Calculated properties

HSE06 gives the (110) surface of GdCu in Pm-3m (9.7 Å film) a total magnetic moment per atom of 3.75 μB/atom.
rMS-RPBEl gives the (100) surface plane of Ni2PdCo in I-4m2, No. 119 (5.4 Å thick film) a total magnetic moment per atom of 0.98 μB/atom.
r2SCAN+rVV10 predicts that the (110) surface plane of FeAl (iron monoaluminide) in Imma, No. 74 (9.6 Å thick film) has a total magnetic moment per atom of 1.21 μB/atom.
PBEsol predicts that the (010) surface plane of Zr2MnIn2S6 in C2/m, No. 12 (10.9 Å thick film) (remark: not the ground state) has a total magnetic moment per atom of 0.45 μB/atom.
r2SCAN+SOC predicts that Cu2TiF8 in P-3m1, No. 164 has a total magnetic moment per atom of 0.18 μB/atom.
r2SCAN gives RuAgCsBr6 in P312, No. 149 a total magnetic moment per atom of 0.22 μB/atom.
r2SCAN gives the (11-20) surface plane of PtCo in R3m, No. 160 (6.7 Å thick film) a total magnetic moment per atom of 1.20 μB/atom.
HSE06 predicts that a slab model of the (110) surface of BiMnO4 (around 8 Å in thickness, indices relative to the ordered structure's axes, outermost O exchanged for S) has a total magnetic moment per atom of 0.33 μB/atom.
r2SCAN predicts that a 2D sheet of CrTlO2Cl2 in Pmm2, No. 25 (number of layers: 1) has a total magnetic moment per atom of 0.50 μB/atom.
r2SCAN+rVV10 gives CrSb3SeS7 in R3m, No. 160 a total magnetic moment per atom of 0.17 μB/atom.
LDA gives a (0001) film of Ir4Co (about 11 Å thick ({111} on the underlying cubic axes), with Ru for the outermost Ir) a total magnetic moment per atom of 0.25 μB/atom.
r2SCAN gives Co4Cu in I4/m a total magnetic moment per atom of 1.48 μB/atom.
r2SCAN+rVV10 predicts that the (100) surface of Ni5O8 in C2/m (4.5 Å film) (remark: not the ground state) has a total magnetic moment per atom of 0.31 μB/atom.
r2SCAN+rVV10 predicts that Ga2Fe2S5 in P-3m1, No. 164 (remark: not the ground state) has a total magnetic moment per atom of 0.89 μB/atom.
r2SCAN gives a slab model of the (100) surface of VCsS3 (around 10 Å in thickness, indices relative to the ordered structure's axes, outermost S exchanged for O) a total magnetic moment per atom of 0.20 μB/atom.
r2SCAN+rVV10 gives MnTe2S6 in C2/m a total magnetic moment per atom of 0.33 μB/atom.
vdW-DF-cx+SOC predicts that MnNa2H6 in Fm-3m, No. 225 has a total magnetic moment per atom of 0.33 μB/atom.
HSE06 predicts that the (100) surface plane of FeMnCaGe2 in I-4m2, No. 119 (3.9 Å thick film) has a total magnetic moment per atom of 1.19 μB/atom.
PBEsol predicts that the (110) surface plane of Fe5V4Nb in P4/mmm, No. 123 (4.0 Å thick film) (remark: doubtful) has a total magnetic moment per atom of 0.11 μB/atom.
HISS gives the (110) surface of Ti2V2GaS8 in Imm2 (9.7 Å film) a total magnetic moment per atom of 0.38 μB/atom.
r2SCAN predicts that Ni3Pd2 in Pm, No. 6 has a total magnetic moment per atom of 0.62 μB/atom.
r2SCAN gives Ag4V2Ti in I4mm, No. 107 a total magnetic moment per atom of 0.68 μB/atom.
HLE16 predicts that CuNb2O6 in P-1 (remark: not the ground state) has a total magnetic moment per atom of 0.11 μB/atom.
LDA predicts that the (110) surface plane of Al5CoIr4 in P4/mmm, No. 123 (8.4 Å thick film) has a total magnetic moment per atom of 0.00 μB/atom.
HSE06 gives the (001) surface plane of NiPd2VGe2 in P-4m2, No. 115 (13.3 Å thick film) a total magnetic moment per atom of 0.52 μB/atom.
PBEsol gives the (001) surface plane of CeSI (cerium iodosulfide) in Pbca, No. 61 (11.1 Å thick film) a total magnetic moment per atom of 0.33 μB/atom.
r2SCAN predicts that the (100) surface of V2GeO6 in C2/m (13.8 Å film) has a total magnetic moment per atom of 0.22 μB/atom.
HISS gives the (100) surface of Rb2NiCl5 in I4mm (7.0 Å film) a total magnetic moment per atom of 0.12 μB/atom.
HSE12 predicts that a slab model of the (11-20) surface of AlCoRh2 (thickness ≈ 8 Å, Pt substituted for the outermost Al) has a total magnetic moment per atom of 0.89 μB/atom.
MS-PBEl gives the (110) surface plane of L21 InAu2Gd (4.9 Å thick film) a total magnetic moment per atom of 1.82 μB/atom.
PBEsol+SOC gives Al5NiRh6 in Cmmm, No. 65 a total magnetic moment per atom of 0.07 μB/atom.
r2SCAN gives a (110) film of Ti2VSn (about 12 Å thick (on the ordered crystal's own axes), with Si for the outermost Sn) (remark: doubtful: the cells may be in different spin or electronic states, so their differences needn't come from the stated change) a total magnetic moment per atom of 0.43 μB/atom.